crystal & system & functional & remark & result \\
\hline
bare W(110) & reaction Hf(OtBu)4 → C16H35HfO4* + H* (by C-H scission; Hf(OtBu)4 = tetrakis(tert-butoxo)hafnium) at a full inhibitor layer of acetylacetone (enol) (bound by Hacac → C5H7O2* + ½ H2; 2.7 per nm²), less one molecule per cell,, 1.48 nm² cell, gas at 10 Pa & transition-state theory on optB88-vdW//r2SCAN+rVV10 & not checked against measurements; with estimated vibrations & log10 of the reverse rate constant in s⁻¹ (250 °C) 7.0; log10 of the reaction probability per collision (250 °C) -4.1 \\
bare TiN(100) & reaction MoF6 → MoF6* (between the inhibitors) at a full inhibitor layer of butanethiol (bound by BuSH → C4H9S* + ½ H2; 5.6 per nm²), less one molecule per cell,, 1.78 nm² cell, gas at 10 Pa & transition-state theory on r2SCAN+rVV10 & not checked against measurements; from a constrained structure, not a true saddle; the inhibitors move aside, over an unknown barrier; the reference layer relaxed to a lower form; the top may be a constrained point on the way into the layer; with estimated vibrations & log10 of the reverse rate constant in s⁻¹ (400 °C) -5.5; log10 of the reaction probability per collision (400 °C) 0.0 \\